Calculated properties

Formula & Space group & Method & Mean density of states in a window of roughly ±0.4 eV centred on EF [states/eV per atom] \\
\hline
Ba₄Se₂IBr & No. 10 & r²SCAN & 0.447 \\